Simulation summary

Calculations on InP (F4̄3m) (under (111)[1̄1̄2] shear, all other stress components relaxed) with DFT (r2SCAN) yield an initial shear modulus of 26.8 GPa.